DFT results

ωB97M-V/C-PCM//B3LYP-D4 gives the H3PO4-assisted Si(OH)3-NH2 + H2O reaction (aqueous Si–N cleavage, silicon nitride cluster model) (3 further explicit waters, etchant at 1 mol/L, associative path) (remark: this method missed its lab check; another of the molecules may react from a side branch more easily; ωB97M-V's Si-N barriers are far below those from measured etch rates) a Gibbs energy barrier at 25 °C (largest rise from the reactants or any minimum reached first) of 38.9 kJ/mol and a log10 of the Eyring rate per bond in s⁻¹ (25 °C, 1 mol/L of etchant) of 6.0.

LAK on r2SCAN geometries predicts that an In atom (with a share of the trapped electrons; neighbours O at 2.11, 2.25 and 2.30 Å; nearest metal Zn at 2.88 Å; 2.44 Å from the defect) at interstitial H (charge -1; as a hydroxyl; nearest metals Zn at 2.3 Å, In at 2.4 Å, Zn at 2.5 Å, Zn at 2.6 Å and In at 3.1 Å) in amorphous InZnO_x (In/Zn = 1/2) (remark: such values missed their lab check, which had only other elements; a learned potential made the glass; it may ionize in a larger cell; metals trap two of the electrons, and in HSE06 such forms are almost never as stable as charge +1; includes a lasting rearrangement of the glass) has a quadrupole coupling C_Q of ¹¹⁵In of -281 MHz and a field-gradient asymmetry η of 0.53.

r2SCAN meta-GGA gives Be on Si's site next to Mg on Si's site in 4H-SiC (P63mc) (on the quasi-cubic site of Si and the quasi-cubic site of Si, net spin 0 μB at charge -2 and 1 μB at charge -3, in a metastable form at charge -3) (remark: the spin is unsure; the pair isn't bound at some charges; such values missed their lab check) a relaxation energy (charge -2, from the geometry of charge -3) of 0.24 eV, a Huang Rhys factor (charge -2, from the geometry of charge -3) of 3.9, an effective phonon energy (charge -2, along the -2/-3 configuration coordinate) of 47 meV, a relaxation energy (charge -3, from the geometry of charge -2) of 0.30 eV, a Huang Rhys factor (charge -3, from the geometry of charge -2) of 4.4 and an effective phonon energy (charge -3, along the -2/-3 configuration coordinate) of 58 meV.

HSE06 hybrid DFT predicts that Fe on Zr's site in monoclinic ZrO2 (P21/c) (net spin 4 μB at charge 0 and 5 μB at charge -1) (remark: the spin is unsure) has a transition level above valence band (0/-1) of 0.79 eV and a transition level below conduction band (0/-1) of 4.50 eV.

r2SCAN meta-GGA predicts that an O atom (bonded to 2 Ga and 2 Zn at 1.85 to 2.32 Å) in amorphous GaZnO_x (Ga/Zn = 1/1) (defect-free, quenched sample 8) (remark: such values missed their lab check; a learned potential made the glass) has a quadrupole coupling C_Q of ¹⁷O of 4.67 MHz and a field-gradient asymmetry η of 0.58.

r2SCAN+rVV10 predicts that OH-terminated Si(111) (one OH per top Si) with 7.8 OH per nm² replaced by F (1.15 nm² cell) has a number of broken back bonds in the cell of 0.

harmonic transition-state theory on optB88-vdW//rev-vdW-DF2 predicts that the Ir(hfac)(CO)2* → Ir(hfac)(CO)* + CO* step on an iridium(211) surface precovered with 2.2 silicon atoms per nm² (1.82 nm² cell, hfac: hexafluoroacetylacetonate) (remark: the same calculation in rev-vdW-DF2 missed its lab check on clean surfaces' barriers; may be too fast, as any rise to the separated fragments isn't counted) has a log10 of the forward rate constant in s⁻¹ (200 °C) of 12.7, a log10 of the forward rate constant in s⁻¹ (300 °C) of 12.8, a log10 of the forward rate constant in s⁻¹ (400 °C) of 12.9 and a log10 of the reaction probability per collision from the gas (300 °C) of 0.0.

PBEsol ΔSCF on r2SCAN+rVV10 geometries predicts that a C atom (in C6H18N3Ti; bonded to 3 H and N; one of 6 alike) of the adsorbed product of the step O-H* + Ti(NMe2)4 → O-Ti(NMe2)3* + HNMe2 on AlN(10-10) with coadsorbed OH and H, one on each first-layer Al and N atom, respectively (coverage 1.08 per nm²) (remark: its lab check passed, but had no case like this; the surface is metastable, as it has a lower form; the product may have lower forms) has a core-level C 1s binding energy (from the vacuum level of the adsorbate-free surface, calibrated to one measured line) of 290.57 eV.